compound	system	theory	remark	adsorption energy (negative if bound) [eV]	change in adsorption energy from the clean surface (positive if weaker) [eV]
additional CO adsorbed on Co/Si-terminated CoSi(100) precovered with 3.4 CO per square nanometre	supercell area of 1.17 nm²	optB88-vdW//rev-vdW-DF2	the same calculation in rev-vdW-DF2 missed its lab check on clean surfaces	-2.07	-0.03